First-principles data

With transition-state theory on r2SCAN+rVV10, we obtain for the reaction Si3H8(g) → SiH(SiH3)2* + H* (dissociative adsorption) at neighbouring atoms of two dimers in one row (bare Ge and bare Ge) on clean (001) surface of silicon with 2×1 periodicity (in-plane supercell area 2.36 nm²) (remark: this method missed its lab check on barriers; a state with two lone dangling bonds may have a lower, spin-polarized form) a log10(k/s⁻¹) from the adsorbed state at 800 °C of 10.0 and a log10(k/s⁻¹) from the adsorbed state at 1000 °C of 10.4. Calculations on an In vacancy in indium phosphide (charge -2, spin 1/2, about C3v symmetry, nucleus: In with 4 P at 2.56 Å, 4.79 Å from the atom with the most spin, mean of 3 alike) with DFT-HSE06 yield an atomic spin population (Voronoi partitioning) of -0.001 electrons, an integrated s spin density inside the atomic PAW sphere of -0.001 electrons, a site-projected net spin of p character (PAW sphere) of -0.002 electrons and an integrated d spin density inside the atomic PAW sphere of 0.001 electrons.